compound; symmetry; case; functional; result
trigonal In3GaSe3S; P3m1; -2% biaxial strain in the (0001) plane; r²SCAN+D3(BJ); "energy relative to the unstrained structure 6.964 meV/atom; average in-plane stress (σ_xx + σ_yy)/2 (tensile > 0) -2.088 GPa"
HfZr2Ni3; Amm2; +3.6% uniaxial strain along [100]; PET-OMat-S (machine-learned potential); "energy relative to the unstrained structure 6.806 meV/atom; σ (uniaxial, tension positive) 3.727 GPa"
monoclinic In3Cu5O4; Cm; -3% biaxial strain in the (010) plane; GGA-PBEsol; "energy relative to the unstrained structure 7.031 meV/atom; average in-plane stress (σ_xx + σ_yy)/2 (tensile > 0) -2.306 GPa"
cubic KLaTiNbO6; F-43m; -0.8% uniaxial strain along [111]; PET-MAD-S 1.6 (machine-learned potential); "energy relative to the unstrained structure 0.468 meV/atom; σ (uniaxial, tension positive) -1.678 GPa"
LaTaO4; I-4m2; +1% uniaxial strain along [110], other dimensions held; optB88-vdW; "energy relative to the unstrained structure 1.079 meV/atom; σ (uniaxial, tension positive) 2.046 GPa"
W6AlSiC4; P-6m2; -2% uniaxial strain along [1-100]; MACE-MPA-0 (machine-learned potential); "energy relative to the unstrained structure 3.786 meV/atom; σ (uniaxial, tension positive) -5.133 GPa"
In2Ga5As7; P1; +2.4% biaxial strain in the (100) plane, other dimensions held; r²SCAN; "energy relative to the unstrained structure 13.12 meV/atom; average in-plane stress (σ_xx + σ_yy)/2 (tensile > 0) 3.498 GPa"
monoclinic W4S7Se; Pm; -2.4% biaxial strain in the (001) plane; MACE-MPA-0+D3(BJ) (machine-learned potential); "energy relative to the unstrained structure 21.22 meV/atom; average in-plane stress (σ_xx + σ_yy)/2 (tensile > 0) -8.345 GPa"
monoclinic Fe7Co; P2/m; +1.6% biaxial strain in the (100) plane; MEAM (force field); "energy relative to the unstrained structure 7.036 meV/atom; average in-plane stress (σ_xx + σ_yy)/2 (tensile > 0) 5.864 GPa"
hexagonal FeCo2; P-6m2; +2.4% biaxial strain in the (0001) plane, other dimensions held; PET-OMat-S (machine-learned potential); "energy relative to the unstrained structure 3.211 meV/atom; average in-plane stress (σ_xx + σ_yy)/2 (tensile > 0) 0.406 GPa"
orthorhombic Hf3ZrO8; Amm2; -0.8% biaxial strain in the (001) plane; GGA-PBE; "energy relative to the unstrained structure 2.784 meV/atom; average in-plane stress (σ_xx + σ_yy)/2 (tensile > 0) -4.599 GPa"
tetragonal Sr2ZrTiO6; P4/mcc; +3% biaxial strain in the (001) plane; PET-OMAD-S (machine-learned potential); "energy relative to the unstrained structure 20.02 meV/atom; average in-plane stress (σ_xx + σ_yy)/2 (tensile > 0) 8.059 GPa"